Compound; Case; Method; Remark; lg(kf/s⁻¹), ZPE-corrected, at 125 °C; lg(kf/s⁻¹), ZPE-corrected, at 400 °C; log10 of the reverse-reaction rate per second with zero-point vibrational energy correction, 125 °C; log10 of the reverse-reaction rate per second with zero-point vibrational energy correction, 400 °C
a regular Si-Si bond near the interface of nitrided SiO2 on Si(001); 1.2 Å into the Si from interface 1, total charge 0, reaction: Si-Si + HF → Si-F + H-Si; r²SCAN + transition-state theory with a kT/h prefactor; "one path at one site in one model; not checked against measurements"; -4.0; 3.1; -8.4; 0.5